## TaLaSr2N4 [Pmn2_1], 600 K
DFT-r2SCAN results
cubic forces at classical thermal displacements percent of harmonic: 21
four phonon percent of heat carrying phonons scattering: 7
tunnelling percent of conductivity: 10

## NbSr3LiO6 [R-3c], holes
r2SCAN with spin–orbit coupling results
Seebeck coefficient at 900 K (doping 1e+18 per cm³): 849 μV/K
Seebeck coefficient at 900 K (doping 1e+19 per cm³): 651 μV/K
Seebeck coefficient at 900 K (doping 1e+20 per cm³): 452 μV/K
Seebeck coefficient at 900 K (doping 1e+21 per cm³): 256 μV/K

## HgBeS2 [I-42d], electrons
HSE06 with spin–orbit coupling results
highest power factor over relaxation time (300 K): 2.0 ×10¹⁰ W/(m K² s)
highest power factor over relaxation time (600 K): 5.5 ×10¹⁰ W/(m K² s)
highest power factor over relaxation time (900 K): 9.8 ×10¹⁰ W/(m K² s)

## LiH2PO3 [Pna2_1]
DFT-r2SCAN results
elastic constant (C44): 14.3 GPa
elastic constant (C55): 15.9 GPa
elastic constant (C66): 18.1 GPa